Calculated properties

Q: What does DFT-HSE06 give for Sn2TiTe6 (space group P-31m)?
A: The calculated VBM–CBM gap is 0.00 eV.

Task: estimate the DFT-r2SCAN result for the (110) surface of SnSe (space group I4/mmm) (12.1 Å film).
Answer: average nearest-neighbor distance 2.716 angstrom, separation of the film's two opposite outermost atomic planes 9.017 angstrom and minimum interatomic distance 2.692 angstrom